| Formula | Space group | Case | Method | Result | expt. |
|---|---|---|---|---|---|
| Zn4MgCaAs4 | P2/m, No. 10 | -3.6% biaxial strain in the (001) plane | PBEsol | lattice constant a 6.554 Å; lattice constant b 3.938 Å; lattice constant c 7.220 Å; density 5.575 g/cm³; mean distance to the nearest neighbour 2.539 Å; shortest distance from Zn to its first shell of neighbours 2.448 Å | - |
| ordered NaBr0.75Cl0.25 | Pm-3m, No. 221 | - | PBE | lattice constant a 5.965 Å; density 2.872 g/cm³; mean distance to the nearest neighbour 2.983 Å | - |
| ordered Hf0.5Ti0.5O2 | P21/c, No. 14 | -2% uniaxial strain along [100] | PBEsol | lattice constant a 5.486 Å; lattice constant b 4.789 Å; lattice constant c 5.579 Å; density 7.116 g/cm³; mean distance to the nearest neighbour 1.965 Å; shortest distance from O to its first shell of neighbours 1.929 Å | unstrained Hf0.5Ti0.5O2 (Pbcn): density 7.21 g/cm³ |
| Nb4Hf3 | Fmm2, No. 42 | - | PBE | lattice constant a 3.362 Å; lattice constant b 4.962 Å; lattice constant c 33.18 Å; density 10.88 g/cm³; mean distance to the nearest neighbour 2.833 Å; shortest distance from Nb to its first shell of neighbours 2.740 Å | - |
| ordered Ta0.2Nb0.8N | R-3m, No. 166 | at 8 GPa | PBEsol | lattice constant a 3.074 Å; lattice constant c 37.60 Å; density 10.08 g/cm³; mean distance to the nearest neighbour 2.165 Å | - |
| Si3GeSn2 | Imm2 | +1% uniaxial strain along [010] | PBEsol | lattice constant a 4.115 Å; lattice constant b 4.175 Å; lattice constant c 17.49 Å; density 4.358 g/cm³; mean distance to the nearest neighbour 2.501 Å; shortest distance from Si to its first shell of neighbours 2.416 Å | - |
| ordered Ta0.5Nb0.5O2 | Pmmm, No. 47 | - | r2SCAN | lattice constant a 2.882 Å; lattice constant b 7.002 Å; lattice constant c 7.008 Å; density 7.934 g/cm³; mean distance to the nearest neighbour 2.005 Å; shortest distance from O to its first shell of neighbours 1.979 Å | - |
| AlGaNAs | P3m1, No. 156 | +4.5% uniaxial strain along [1-100] | PBEsol | lattice constant a 3.667 Å; lattice constant c 5.959 Å; density 4.603 g/cm³; mean distance to the nearest neighbour 2.048 Å; shortest distance from As to its first shell of neighbours 2.354 Å; longest distance from As to its first shell of neighbours 2.442 Å | - |
| K2RuCl3Br3 | R3m | +2% biaxial strain in the (0001) plane | PBE | lattice constant a 7.415 Å; lattice constant c 17.40 Å; density 3.159 g/cm³; mean distance to the nearest neighbour 2.668 Å; shortest distance from K to its first shell of neighbours 3.511 Å; longest distance from K to its first shell of neighbours 3.714 Å | - |
| NbScSi2 | Pmn21, No. 31 | -2.4% biaxial strain in the (010) plane | PBEsol | lattice constant a 3.571 Å; lattice constant b 7.026 Å; lattice constant c 5.005 Å; density 5.131 g/cm³; mean distance to the nearest neighbour 2.486 Å; shortest distance from Si to its first shell of neighbours 2.372 Å | - |
| W3MoS2Se6 | P3m1 | +2.4% uniaxial strain along [11-20] | PBE+D3(BJ) | lattice constant a 3.252 Å; lattice constant c 25.10 Å; density 8.444 g/cm³; mean distance to the nearest neighbour 2.485 Å; shortest distance from Mo to its first shell of neighbours 2.513 Å; longest distance from Mo to its first shell of neighbours 2.532 Å | - |
| YScAl2N4 | Pmm2 | -1.5% biaxial strain in the (100) plane | PBE | lattice constant a 3.099 Å; lattice constant b 4.523 Å; lattice constant c 6.096 Å; density 4.739 g/cm³; mean distance to the nearest neighbour 2.105 Å; shortest distance from Al to its first shell of neighbours 2.030 Å | - |
| Sr2Cu3O5 | Immm | -2% biaxial strain in the (100) plane | PBEsol | lattice constant a 3.477 Å; lattice constant b 3.836 Å; lattice constant c 17.99 Å; density 6.173 g/cm³; mean distance to the nearest neighbour 2.044 Å; shortest distance from Sr to its first shell of neighbours 2.589 Å | - |
| NiPdSi | P-62m, No. 189 | - | PBEsol | lattice constant a 6.094 Å; lattice constant c 3.445 Å; density 8.689 g/cm³; mean distance to the nearest neighbour 2.355 Å; shortest distance from Pd to its first shell of neighbours 2.439 Å; longest distance from Pd to its first shell of neighbours 2.745 Å | - |
| GaFe2O4 | Imma, No. 74 | +0.5% biaxial strain in the (100) plane | PBEsol | lattice constant a 5.691 Å; lattice constant b 5.997 Å; lattice constant c 8.466 Å; density 5.642 g/cm³; mean distance to the nearest neighbour 1.941 Å; shortest distance from O to its first shell of neighbours 1.885 Å | - |
| Eu3SrTa4O14 | Immm | - | PBE+U | lattice constant a 4.007 Å; lattice constant b 7.825 Å; lattice constant c 19.80 Å | - |